Task: estimate the r²SCAN+SOC result for Sn replacing Nb in ScNbAs in P4/nmm, No. 129 (1 of 8 replaced).
Answer: near-Fermi-level density of states (DOS, window half-width ≈ 0.4 eV) 0.589 states/eV per atom